[DFT-r2SCAN] the C54 TiSi2(001) / 3.4 Cl atoms per nm² / C54 TiSi2(001) junction, listed from the bottom up, close-packed rows parallel, with a the shortest axis and c the longest (remark: an idealized interface): net Bader charge per unit area of the Cl = -2.7 e/nm²
[DFT-r2SCAN] hcp Ru(0001) / 7.3 Cl atoms per nm² / CsCl-type NiAl(110) junction, bottom-to-top order, commensurate at 13:7 surface unit cells, ≤1.1% strain, close-packed directions aligned (remark: an idealized interface; a lower structure may exist): net Bader charge per unit area of the Cl = -5.4 e/nm²
[DFT-r2SCAN] fcc-Ir(111)/Cl/fcc-Ir(111) with an interfacial Cl areal density of 6.9 nm⁻², aligned leads with parallel close-packed rows, layers given bottom to top (remark: an idealized interface): net Bader charge per unit area of the Cl = -2.6 e/nm²
[DFT-r2SCAN] interface between two C11b MoSi2(110) slabs with an interlayer of 11.3 Cl atoms per nm², listed in order from bottom to top, close-packed rows aligned in plane (remark: an idealized interface): net Bader charge per unit area of the Cl = -7.5 e/nm²
[DFT-r2SCAN] metal-to-metal interface of bcc Mo(110) with an interfacial Cl dose of 3.6 × 10¹⁴ at/cm², listed in order from bottom to top, close-packed rows aligned in plane (remark: an idealized interface): net Bader charge per unit area of the Cl = -2.8 e/nm²
[DFT-r2SCAN] interface between two Si-terminated fluorite CoSi2(111) slabs with 8.2 interfacial Cl atoms per nm², aligned leads with parallel close-packed rows, layers given bottom to top (remark: an idealized interface; a lower structure may exist): net Bader charge per unit area of the Cl = -6.1 e/nm²
[DFT-r2SCAN] hcp Ru(0001) / 7.1 Cl atoms per nm² / fcc Rh(111) junction, stack given from the bottom up, maximum strain 0.3%, parallel close-packed rows (remark: an idealized interface): net Bader charge per unit area of the Cl = -3.3 e/nm²